Simulation summary

CuIn2PSe2 (100) in I-4m2 was studied in r2SCAN+rVV10, where its E_vac − E_VBM (semilocal DFT) equals 4.84 eV and its E_vac − E_CBM (semilocal DFT) equals 4.60 eV.
AsN3Th3 (10-10) in R-3 was studied in r2SCAN+rVV10 (remark: about 0.8 eV more on a face of like energy), where its E_vac − E_VBM (semilocal DFT) equals 2.82 eV and its E_vac − E_CBM (semilocal DFT) equals 2.35 eV.
Within r2SCAN+rVV10, CuHfNaSe3 (100) in Pnma is found to have an E_vac − E_VBM (semilocal DFT) of 3.48 eV and an E_vac − E_CBM (semilocal DFT) of 2.93 eV.
Within r²SCAN, ilmenite MgO3Ti (0001) is found to have an E_vac − E_VBM (semilocal DFT) of 6.04 eV and an E_vac − E_CBM (semilocal DFT) of 1.99 eV.
Within r2SCAN+rVV10, monoclinic HO2Y (001) (atoms: as cut) is found to have an E_vac − E_VBM (semilocal DFT) of 7.93 eV and an E_vac − E_CBM (semilocal DFT) of 3.20 eV.
Within r2SCAN+rVV10, Ga3N4Y (010) in Cm (atoms: as cut) is found to have an E_vac − E_VBM (semilocal DFT) of 5.10 eV and an E_vac − E_CBM (semilocal DFT) of 3.39 eV.
Within r²SCAN, O4Sr2Ti (111) in Pbam (atoms: as cut) is found to have an E_vac − E_VBM (semilocal DFT) of 5.49 eV and an E_vac − E_CBM (semilocal DFT) of 2.42 eV.
GeO3Ti (0001) in R-3 (against: CdTe) was studied in r²SCAN, where its E_vac − E_VBM (semilocal DFT) equals 5.47 eV and its E_vac − E_CBM (semilocal DFT) equals 4.13 eV.
Within r2SCAN+rVV10, Bi2OSr4 (110) in I4mm (remark: a learned potential puts a cut that couldn't be used 0.15 J/m² lower) is found to have an E_vac − E_VBM (semilocal DFT) of 2.50 eV and an E_vac − E_CBM (semilocal DFT) of 1.26 eV.
Within r2SCAN+rVV10, the (010) surface of Ag2BeSiS4 in Pc is found to have an E_vac − E_VBM (semilocal DFT) of 6.31 eV and an E_vac − E_CBM (semilocal DFT) of 3.46 eV.
ordered In0.5Ga0.5AlO3 (010) in Cm was studied in r2SCAN+rVV10, where its E_vac − E_VBM (semilocal DFT) equals 7.77 eV and its E_vac − E_CBM (semilocal DFT) equals 4.31 eV.
Within r²SCAN, the (010) surface of SnNbO4 in Cm (against: water) is found to have an E_vac − E_VBM (semilocal DFT) of 5.89 eV and an E_vac − E_CBM (semilocal DFT) of 4.62 eV.
Within r2SCAN+rVV10, As2MgZn2 (11-20) in P-3m1 is found to have an E_vac − E_VBM (semilocal DFT) of 4.46 eV and an E_vac − E_CBM (semilocal DFT) of 3.90 eV.
Within r2SCAN+rVV10, LiN3Si2 (110) in Cmc21 (atoms: as cut) is found to have an E_vac − E_VBM (semilocal DFT) of 5.50 eV and an E_vac − E_CBM (semilocal DFT) of -0.20 eV.
ordered Ba0.25Sr0.75ZrO3 (110) in I4mm was studied in r2SCAN+rVV10 (remark: the crystal distorts in a learned potential), where its E_vac − E_VBM (semilocal DFT) equals 6.40 eV and its E_vac − E_CBM (semilocal DFT) equals 2.59 eV.
Within r2SCAN+rVV10, AsSbSe3 (010) in P21/c is found to have an E_vac − E_VBM (semilocal DFT) of 5.05 eV and an E_vac − E_CBM (semilocal DFT) of 4.09 eV.
Within r2SCAN+rVV10, Hf3Ni3Sb4 (110) in I-43d (remark: about 0.4 eV less on a face of like energy) is found to have an E_vac − E_VBM (semilocal DFT) of 5.01 eV and an E_vac − E_CBM (semilocal DFT) of 4.34 eV.
Within r2SCAN+rVV10, the (100) surface of CdAlSbTe in Pmn21 (against: Si) is found to have an E_vac − E_VBM (semilocal DFT) of 5.23 eV and an E_vac − E_CBM (semilocal DFT) of 3.69 eV.
Within r²SCAN, the (10-12) surface of Y2ScN3 in P-3m1 is found to have an E_vac − E_VBM (semilocal DFT) of 3.45 eV and an E_vac − E_CBM (semilocal DFT) of 2.99 eV.
Within r2SCAN+rVV10, CaO9Sr2Zr3 (110) in P4/mmm (atoms: as cut, against: GaAs) is found to have an E_vac − E_VBM (semilocal DFT) of 8.53 eV and an E_vac − E_CBM (semilocal DFT) of 4.63 eV.
The (001) surface of Ca(AsF6)2 in P-4m2 was studied in r2SCAN+D3, where its E_vac − E_VBM (semilocal DFT) equals 10.96 eV and its E_vac − E_CBM (semilocal DFT) equals 4.55 eV.
Within r2SCAN+rVV10, GaLaTe2 (0001) in R-3m is found to have an E_vac − E_VBM (semilocal DFT) of 4.14 eV and an E_vac − E_CBM (semilocal DFT) of 3.48 eV.
F5Li2NbO (10-1) in Cm (against: InP) was studied in r2SCAN+rVV10, where its E_vac − E_VBM (semilocal DFT) equals 9.40 eV and its E_vac − E_CBM (semilocal DFT) equals 4.63 eV.
Within r2SCAN+rVV10, I4Pt4Te3 (011) in P-1 is found to have an E_vac − E_VBM (semilocal DFT) of 5.61 eV and an E_vac − E_CBM (semilocal DFT) of 4.88 eV.